| Compound | Space group | System | Theory | Remark | Formation energy [eV] |
|---|---|---|---|---|---|
| Sb4Se3Te3 | P-1 | neutral Te vacancy (6-fold site), 30-atom cell, from the pure elements | PBE+D3(BJ) | - | 1.61 |
| Mo4AlCP2 | P-3m1 | neutral V_{Mo} center (next to 3 C), pure-element reservoirs, 32-atom supercell | PET-OMat-S (machine-learned potential) | - | 0.84 |
| MgCdZn2O4 | P3m1 | neutral V_{Mg} center, pure-element reservoirs, 32-atom supercell | revPBE | doubtful: it includes the strain energy of another functional's geometry | 8.09 |
| HfTiZr2O8 | P-42m | neutral Hf_{Zr} center, pure-element reservoirs, 24-atom supercell | SevenNet-0 (machine-learned potential) | - | -0.59 |
| zinc-blende InAs | F-43m | neutral F interstitial, 32-atom cell, As-rich | SevenNet-l3i5+D3(BJ) (machine-learned potential) | - | -2.80 |
| B2 MgTl | - | neutral C_{i} center, 32-atom simulation cell, Tl-rich chemical potentials | r²SCAN | doubtful: it includes the strain energy of another functional's geometry | 2.56 |
| TaNbN | P31m | neutral V_{Ta} center, pure-element reservoirs, 27-atom supercell | WC | doubtful: it includes the strain energy of another functional's geometry | 3.16 |
| ScGaAl2O6 | R3 | neutral Al_{i} center, pure-element reservoirs, 40-atom supercell | SevenNet-l3i5 (machine-learned potential) | - | 3.47 |
| MoWS4 | P-6m2 | neutral V_{S} center (next to 3 W), biaxially strained by -1% in the (0001) plane, supercell of 24 atoms, pure-element chemical potentials | MACE-MPA-0 (machine-learned potential) | doubtful: it includes the strain energy of another functional's geometry | 2.71 |
| BeGePAs | R3m | neutral V_{As} center, pure-element reservoirs, 28-atom supercell | PET-OMat-S (machine-learned potential) | - | 1.36 |
| Ge3Si5 | Cm | neutral V_{Si} center (site 5 of 5), 32-atom simulation cell, Ge-rich chemical potentials | LDA | - | 2.70 |
| Bi2O2Se | I4/mmm | neutral Se_{i} center, pure-element reservoirs, 25-atom supercell | AM05 | doubtful: it includes the strain energy of another functional's geometry | 2.89 |
| InAlGa2O6 | Cm | neutral Ga vacancy (site 2 of 2), 30-atom cell, from the pure elements | GGA-PBEsol | - | 9.10 |
| CaCN2 | C2/m | neutral V_{Ca} center, biaxially strained by -0.5% in the (0001) plane, supercell of 32 atoms, pure-element chemical potentials | WC | doubtful: it includes the strain energy of another functional's geometry | 8.48 |
| MgPbO2 | P4/nmm | neutral V_{Pb} center, pure-element reservoirs, 32-atom supercell | revPBE | doubtful: it includes the strain energy of another functional's geometry | 4.41 |
| LiZnNbO4 | P4122 | neutral V_{Zn} center, pure-element reservoirs, 28-atom supercell | GGA-PBEsol | - | 6.38 |
| AlBN2 | P3m1 | neutral V_{N} center (next to 1 Al and 3 B), pure-element reservoirs, 36-atom supercell | GGA-PBE | doubtful: it includes the strain energy of another functional's geometry | 4.85 |
| AgSn2 | Fm-3m | neutral V_{Sn} center, 24-atom simulation cell, Ag-rich chemical potentials | PET-OMat-S (machine-learned potential) | - | 0.67 |
| ScIn2GaN4 | P3m1 | neutral Ga_{Sc} center, pure-element reservoirs, 32-atom supercell | GGA-PBEsol | - | 2.53 |
| normal spinel MgGa2O4 | - | neutral O_{i} center, pure-element reservoirs, 28-atom supercell | GGA-PBEsol | - | 2.08 |
| Ti2ZrCN2 | I4mm | neutral N_{C} center, pure-element reservoirs, 30-atom supercell | r²SCAN | - | -1.65 |
| SnSi3Ge4 | P-43m | neutral V_{Sn} center, pure-element reservoirs, 32-atom supercell | r²SCAN | - | 2.90 |
| FeB-type HfSi | - | neutral V_{Hf} center, 32-atom simulation cell, Hf-rich chemical potentials | GGA-PBE | - | 3.45 |
| Mg2LaTe3F | P-6m2 | neutral V_{La} center, +1.6% biaxial strain in the (0001) plane of the ordered structure, 28-atom supercell, referenced to the pure elements | TPSS | doubtful: it includes the strain energy of another functional's geometry | 7.07 |